First-principles data

With r2SCAN + SOC, we obtain for monoclinic Cd2P3Cl in C2/c an intrinsic Seebeck coefficient at 900 K of -317 μV K⁻¹.
Calculations on monoclinic IrWO6 in P2_1/c with r2SCAN yield a phonon band center of 393 cm-1, a Debye temp. (from avg. phonon frequency) of 753 K, a largest gap in the vibrational density of states (VDOS) of 162 cm-1, a zero-point vibrational energy of 73.0 meV per atom and a specific heat at constant volume at 298 K of 0.310 kJ/(kg K).
With r2SCAN+rVV10, we obtain for trigonal MgZrCl6 in P-31c a phonon cutoff frequency of 386 cm-1, a phonon band center of 186 cm-1, a Debye temp. (from avg. phonon frequency) of 357 K, a largest gap in the vibrational density of states (VDOS) of 43 cm-1, a zero-point vibrational energy of 34.6 meV per atom and a specific heat at constant volume at 298 K of 0.560 kJ/(kg K).
With r2SCAN+U and HSE06, we obtain for triclinic Sr2CoTeO6 in P-1 an ε(0) of 15.2.